Calculated properties

| Crystal | Symmetry | Case | Functional | Result | experimental value |
|---|---|---|---|---|---|
| wurtzite InP | - | - | DFT-PBEsol | Voigt–Reuss–Hill shear modulus 31.96 GPa; Hill-averaged Young's modulus 82.66 GPa; stiffness matrix element C11 113.0 GPa; stiffness matrix element C12 49.00 GPa; stiffness matrix element C13 36.43 GPa | InP (F-43m): shear modulus 33 GPa, Young's modulus 89 GPa |
| ordered InSe0.5S0.5 | - | 2D slab | HSE06@PBE | calculated bandgap 2.46 eV | - |
| K2GdNb5O15 | No. 65 | - | PBE+U | maximum local spin moment 6.830 μB | - |
| ordered Hf0.25Ti0.75O2 | No. 71 | +3.6% isotropic strain within the (001) plane | PET-MAD-S 1.6 (machine-learned potential) | strain energy 49.86 meV per atom; avg. in-plane stress (+ = tension) 19.12 GPa | - |